DFT results

| formula | symmetry | case | functional | remark | specific surface energy [J m⁻²] |
|---|---|---|---|---|---|
| CoAg intermetallic | P-6m2, no. 187 | (11-20)-oriented surface, 6.6 Å film | optB88-vdW | doubtful: it includes the strain energy of another functional's geometry | 1.33 |
| (11-20)-oriented Cd2SSe surface | P3m1, no. 156 | 8.6 Å film | revTPSS | doubtful: it includes the strain energy of another functional's geometry | 0.26 |
| (100)-oriented AlB2N2P surface | Imm2, no. 44 | 8.0 Å film | PBE+D3 | doubtful: it includes the strain energy of another functional's geometry | 0.79 |
| In2Ga3As5 | I-4m2 | (100) surface, 6.2 Å film | PET-MAD-S 1.6 (machine-learned potential) | - | 0.67 |